First-principles data

DFT (PBEsol) predicts that NaIBr6 (R-3) has a heat of formation of -0.52 eV atom⁻¹.

DFT-LDA predicts that HfTi4S3Se7 (P3m1) (remark: doubtful: it includes the strain energy of another functional's geometry) has a heat of formation of -1.25 eV atom⁻¹.